First-principles data

HfWC (space group P31m) was studied in PET-OMAD-S (machine-learned potential), where its heat of formation equals -0.47 eV atom⁻¹.
Within GGA-PBEsol, CaTi2O5 (space group C2) is found to have a heat of formation of -3.17 eV atom⁻¹.
Within DFT-LDA, BiSbS2O2 (space group Cmcm) is found to have a heat of formation of -0.85 eV atom⁻¹.
Within HSE06 hybrid DFT, Cd2Sn2S3Se (space group Cm) is found to have a heat of formation of -0.52 eV atom⁻¹.
CaPtBr6 (space group R-3) was studied in PET-OMat-S (machine-learned potential), where its heat of formation equals -1.02 eV atom⁻¹.
Within GGA-PBEsol, GaPOSe2S (space group P1) is found to have a heat of formation of -0.72 eV atom⁻¹.
Within GGA-PBEsol, MgSiP2O8 (space group C2/m) is found to have a heat of formation of -2.51 eV atom⁻¹.
Ni8AgAu (space group P2/m) was studied in HSE06 hybrid DFT (remark: doubtful: the cell isn't fully relaxed), where its heat of formation equals 0.01 eV atom⁻¹.
Within GGA-PBEsol, Sc7Ti (space group P-6m2) is found to have a heat of formation of 0.04 eV atom⁻¹.
Ga3AlAs3Sb (space group R3m) was studied in PET-OMat-S+D3(BJ) (machine-learned potential), where its heat of formation equals -0.24 eV atom⁻¹.
YGa3N4 (space group I-42m) was studied in r2SCAN+rVV10, where its heat of formation equals -0.85 eV atom⁻¹.
Within GGA-PBEsol, AgTlInAlF6 (space group F-43m) is found to have a heat of formation of -2.24 eV atom⁻¹.
Within HSE06 hybrid DFT, PdCu4As (space group F-43m) is found to have a heat of formation of 0.02 eV atom⁻¹.
In3Al2P4Sb (space group Imm2) was studied in GGA-PBEsol, where its heat of formation equals -0.26 eV atom⁻¹.
Within r2SCAN meta-GGA, HfTeH2 (space group R3m) is found to have a heat of formation of -0.60 eV atom⁻¹.
MnFe5P (space group P4/mmm) was studied in r2SCAN meta-GGA (remark: doubtful: it relaxed to a cell whose proportions differ from the given one's by over 8%), where its heat of formation equals 0.03 eV atom⁻¹.
WMoRu4Ir2 (space group Amm2) was studied in DFT-LDA (remark: doubtful: it includes the strain energy of another functional's geometry), where its heat of formation equals -0.23 eV atom⁻¹.
CsAg2RhF6 (space group R-3) was studied in DFT-LDA (remark: doubtful: it includes the strain energy of another functional's geometry), where its heat of formation equals -1.63 eV atom⁻¹.
CaCuAl (space group P-6m2) was studied in SCAN (remark: doubtful: it includes the strain energy of another functional's geometry), where its heat of formation equals -0.22 eV atom⁻¹.
Within rev-vdW-DF2, Zr2IClBr4 (space group Pm) is found to have a heat of formation of -1.66 eV atom⁻¹.
Within PET-OMAD-S (machine-learned potential), Pb2SiGe3 (space group Cm) is found to have a heat of formation of 0.22 eV atom⁻¹.
Within MS-B86bl, Ti4WCo5 (space group P4/mmm) (remark: doubtful: it includes the strain energy of another functional's geometry) is found to have a heat of formation of -0.31 eV atom⁻¹.
Within GGA-PBEsol, PdAuCuZn (space group Pmmm) is found to have a heat of formation of -0.32 eV atom⁻¹.
BaSiN2 (space group Cmce) was studied in GGA-PBEsol, where its heat of formation equals -1.29 eV atom⁻¹.